Compound	Symmetry	System	Functional	Result
AgIn	C2/m	(100) surface, 14.3 Å film	PBEsol	near-Fermi-level density of states (DOS, window half-width ≈ 0.2 eV) 0.308 states/eV per atom
AgAs2	Pnnm	(001) surface, 9.1 Å film	PBEsol	near-Fermi-level density of states (DOS, window half-width ≈ 0.2 eV) 0.407 states/eV per atom
Na	Pm-3n	(001) surface, 14.1 Å film	r²SCAN	near-Fermi-level density of states (DOS, window half-width ≈ 0.2 eV) 0.484 states/eV per atom
PbGeCSi	R3m	-	PBE	near-Fermi-level density of states (DOS, window half-width ≈ 0.2 eV) 0.070 states/eV per atom
MoNbSe4	Cm	-	LDA	near-Fermi-level density of states (DOS, window half-width ≈ 0.2 eV) 0.602 states/eV per atom
NiY	-	(001) slab, ~11 Å thick, outermost Ni replaced by Cr	PBEsol	near-Fermi-level density of states (DOS, window half-width ≈ 0.2 eV) 0.930 states/eV per atom; electron spin polarization in an energy window around E_F -11.60 %; largest atomic spin magnetic moment 3.386 μB
B20 NiSi (001)	P213	6.8-Å-thick slab	PBEsol	near-Fermi-level density of states (DOS, window half-width ≈ 0.2 eV) 0.389 states/eV per atom
rock-salt SiC	-	-	PBE	near-Fermi-level density of states (DOS, window half-width ≈ 0.2 eV) 0.148 states/eV per atom; average band velocity magnitude at E_F 5.138 10⁵ m/s